Simulation summary

Formula; Symmetry; System; Theory; Remark; Result
antipolar orthorhombic (Pbca) HfO2 with N on 3.12% of the anion sites and H on 3.12% of the anion sites; -; variable-cell relaxation to zero stress, Hf32O60N2H2 supercell; HSE06 on r2SCAN+rVV10 geometries; not checked against measurements; theoretical energy gap (counting any defect levels) 5.17 eV
Ge(110), with one H on each top Ge atom; -; etch step (*Ge)(*GeH)2GeI + HI(g) → (*GeH)2GeI2 + *GeH (HI breaking the Ge-Ge back bond), 1.36 nm² cell; r2SCAN+rVV10; "this method missed its lab check on barriers; other bonds change too"; "activation energy Ea with respect to the adsorbed reactant state 1.95 eV; saddle-point energy relative to the separated-reactant asymptote 1.75 eV; back-reaction barrier 1.97 eV; effective activation energy Ea,eff (greatest rise from any state to any later state) 1.95 eV"
F-43m GaAs containing 3.4×10²⁰ cm⁻³ of Zr_Ga defects (1.56% of Ga sites); -; neutral dopants in a periodic supercell, undoped r2SCAN lattice parameters, without SOC; TASK on r2SCAN geometries; not checked against measurements; "M_tot per dopant 1 μB; site-projected magnetic moment of Zr 0.62 μB; magnetic moment on the atoms neighboring Zr -0.10 μB"
alpha-cristobalite SiO2 (101) surface carrying 4.9 × 10¹⁴ single silanols/cm²; -; band of the umbrella of CH3 bonded to Hf (one mode per cell) at the reacting site after the step O-H* + Hf(MeCp)2Me(OMe) → O-Hf(MeCp)Me(OMe)* + MeCpH, simulation cell of 1.6 nm²; DFT (PBEsol); "not checked against measurements; the product may have lower forms"; infrared intensity I⊥ (per cell, field perpendicular to the surface plane) 0.0 km/mol
the reaction RuCp2* → Ru(cyclo[CCHCHCHCH])(Cp)* + H* on Ru(10-15) precovered with 8.9 NH per nm²; -; 1.69 nm² cell; RPBE//rev-vdW-DF2; any barrier to entering the layer is left out; ETS − E(gas-phase reactant) 1.34 eV
trinickel aluminide (Ni3Al); Pm-3m; I_i migration, in its equilibrium configuration I kicks out a host Al atom and occupies its site; RPBE on rescaled r2SCAN geometries; "not checked against measurements; run without spin, though r2SCAN would give the crystal moments; the lowest interstitial has a host atom off its site, which may take a high barrier to reach; in the undisturbed crystal it would dissolve less, bind to vacancies much more strongly and perhaps move faster; the small cell strains the interstitial, raising its energy; the small cell strains the saddle, raising its energy; reaching this path from the most stable site may cost more"; "3D migration energy barrier Em without zero-point correction 1.17 eV; Em for 3D diffusion (incl. r2SCAN ZPE) 1.16 eV"
zinc-blende indium arsenide; -; Zn_i, charge state +2; HSE06 (partly with r2SCAN force constants) + T-matrix; "not checked against measurements; the defect's scattering is probably a little low; a charged defect's resonance can depend on the cell's size"; lowest resonance frequency of phonon scattering from scattering phase shifts, sharp and broad resonances alike 2.4 THz
MoF5 adsorbed on the Mo(110) surface precovered with 10.7 × 10^14 CO/cm²; -; A = 1.12 nm²; rev-vdW-DF2; this method missed its lab check on clean surfaces; adsorption energy ΔE_ads (exothermic negative) -1.37 eV
amorphous oxide of In and Ga in the atomic ratio 1:1; -; "In atom (bonded to 5 O; 3.64 Å from the defect) at an O vacancy (charge +2; the missing O was bonded to 3 In and 1 Ga; nearest metals In at 2.0 Å, In at 2.1 Å, Ga at 2.3 Å, In at 2.5 Å and Ga at 3.3 Å)"; r2SCAN meta-GGA; "such values missed their lab check, which had only other elements; a learned potential made the glass"; "indium-115 quadrupolar coupling C_Q -173 MHz; quadrupole asymmetry parameter η 0.33"
amorphous oxide of In and Zn in the atomic ratio 1:2; -; "O atom (bonded to 1 In and 3 Zn; 3.84 Å from the defect) at an O vacancy (charge +2; the missing O was bonded to 1 In and 3 Zn; nearest metals Zn at 2.3 Å, In at 2.4 Å, Zn at 2.8 Å, Zn at 2.9 Å and Zn at 3.0 Å)"; LAK on r2SCAN geometries; "such values missed their lab check; a learned potential made the glass; the sign means little, as η is near 1"; electric quadrupole coupling constant C_Q of the O-17 nucleus 1.31 MHz
Si(111), with one OH on each top Si atom; -; ordered monolayer of the silanetriol C10H7F17O3Si (O-H* + R-Si(OH)3 → O-Si(OH)2R* + H2O, R = 1H,1H,2H,2H-perfluorodecyl); rev-vdW-DF2; "not checked against measurements; the silanes aren't cross-linked; a small difference, which magnifies errors"; "energy change per molecule added on taking the packing density from 2.23 to 2.61 per nm² (negative if energy is released) -1.5 eV; energy change per molecule added on taking the packing density from 2.61 to 3.13 per nm² (negative if energy is released) -1.7 eV"
gas-phase ligand exchange via proton transfer Ga(C2H5)3 + CH3C(O)OH → Ga(CH3C(O)O)(C2H5)2 + C2H6; -; -; r2SCAN-D4//ωB97X-D3(BJ); the same calculation in ωB97M-V missed its lab check on activation energies; enthalpy of the singlet transition state relative to the separated reactants at 298 K -58.1 kJ mol⁻¹
barium fluoride (BaF2); Fm-3m; fluorite structure, uniaxial tension along [110], all other stress components relaxed; r2SCAN meta-GGA; past the first instability in r2SCAN; "[001] lateral strain at a longitudinal tensile strain of 17.5% -3.6 %; [001] lateral strain at a longitudinal tensile strain of 20% -3.8 %; [001] lateral strain at a longitudinal tensile strain of 22.5% -3.8 %; [001] lateral strain at a longitudinal tensile strain of 25% -3.9 %; [001] lateral strain at a longitudinal tensile strain of 27.5% -3.8 %; [001] lateral strain at a longitudinal tensile strain of 30% -3.7 %"
clean Cu2O(111) surface; -; "surface Cu atom (bonded to O, and to O of the adsorbate; 0.6 Å below the adsorbate-free surface's top heavy atom; one of 2 alike) beside reacted hexafluoroacetylacetone (enol) (split into C5HF6O2 (on Cu) and H (on O)), coverage = 0.81/nm2"; r2SCAN on r2SCAN+rVV10 geometries; "another termination may be more stable; the surface is metastable, as it has a lower form; includes a rearrangement of the slab; other products may be lower"; "Cu Bader charge (ground state) 0.61 e; Cu Bader charge (core-hole state, incl. hole charge) 1.17 e; max–min spread in initial-state Cu 2p3/2 chemical shifts among like atoms 0.16 eV"
zircon-type ZrSiO4; -; Pt_i migration, path: the lowest for long-range travel along one line, charge 0; r2SCAN meta-GGA; "a rival form or path lies close; not checked against measurements"; "minimum eigenvalue of ΔPij = Pij(saddle) − ⟨Pij(ground state)⟩, averaged over orientations, P being the elastic dipole tensor (positive for expansion) 0.1 eV; second-largest eigenvalue of the migration dipole tensor P_sad − ⟨Pgs⟩, ground state averaged over its orientations, positive sign for dilation 1.6 eV; maximum eigenvalue of the elastic dipole difference P_saddle − ⟨Pgs⟩, with ⟨ ⟩ the average over orientations (positive = expansive) 6.5 eV"
zincblende ZnS(110) surface with one H2S adsorbed per surface Zn atom and 1/3 of the molecules dissociated to SH + H; -; "band of the Zn-S stretch of SH bonded to Hf and Zn (mixed with the antisymmetric Hf-Cl stretch of Cl bonded to Hf; 2 modes per cell) at the reacting site after the step S-H* + HfCl4 → S-HfCl3* + HCl, simulation cell of 1.2 nm²"; r2SCAN+rVV10; the product may have lower forms; "harmonic vibrational frequency of the band's lowest mode 302 1/cm; ω_harm (highest mode of the band) 334 1/cm"